Calculated properties

* CdGa4P4S (R3m): r2SCAN+D3(BJ)-ATM (remark: doubtful: it includes the strain energy of another functional's geometry) ΔE_f -0.57 eV per atom
* Rh3NiGa2 (Cmmm): HSE ΔE_f -0.75 eV per atom
* RbCoF6 (R-3m): r²SCAN ΔE_f -2.09 eV per atom
* Cd7S2Se2Te3 (C2/m): r²SCAN ΔE_f -0.54 eV per atom
* Ti5Mo (P-1): optB88-vdW (remark: doubtful: it includes the strain energy of another functional's geometry) ΔE_f -0.04 eV per atom
* Rh3IrAl4 (P4/mmm): MACE-MPA-0 (machine-learned potential) ΔE_f -1.07 eV per atom
* K2NaIrH6 (Fm-3m): r²SCAN ΔE_f -0.46 eV per atom
* TaZr4TiN6 (P4mm): r2SCAN+D3(BJ)-ATM ΔE_f -1.82 eV per atom
* HfZr2MoN4 (Pmmm): GGA-PBEsol ΔE_f -1.51 eV per atom
* BeCdSe2 (Pmc2_1): LAK (remark: doubtful: it includes the strain energy of another functional's geometry) ΔE_f -0.77 eV per atom
* Li2NaZnF6 (Fm-3m): HSE ΔE_f -2.12 eV per atom
* CdZn3GeO6 (R3m): GGA-PBEsol ΔE_f -1.27 eV per atom
* K2CaZnSTe2 (Cm): PBEsol+D3(BJ) ΔE_f -1.12 eV per atom
* MgZr2C (R3m): optB86b-vdW (remark: doubtful: it includes the strain energy of another functional's geometry) ΔE_f -0.51 eV per atom
* Sc2RuPd (P4/mmm): rMS-RPBEl ΔE_f -0.80 eV per atom
* Pd5In (P-6m2): HSE ΔE_f -0.13 eV per atom
* ReAlPb (I4mm): r²SCAN ΔE_f 0.35 eV per atom
* PtRuAl2 (Fm-3m): HSE (remark: doubtful: it includes the strain energy of another functional's geometry) ΔE_f -1.12 eV per atom
* Ba2VO4 (I4/mmm): r2SCAN+rVV10 ΔE_f -3.03 eV per atom
* TiNb5Fe4Pd2 (I4/mmm): MACE-MPA-0 (machine-learned potential) ΔE_f -0.18 eV per atom
* Hf3TiCN2 (I4mm): SG4 ΔE_f -1.36 eV per atom
* KMgBiCl6 (P312): r²SCAN ΔE_f -1.76 eV per atom
* C15 Cr2Zr: AM05 ΔE_f -0.03 eV per atom
* Rh3In (I4/mmm): r²SCAN ΔE_f -0.21 eV per atom